Simulation summary

SrZnAl₃ (space group No. 107) by DFT (r2SCAN) → λep⟨(ħω)²⟩ 172.4 meV², logarithmic average phonon frequency ω_log in r2SCAN 20.7 meV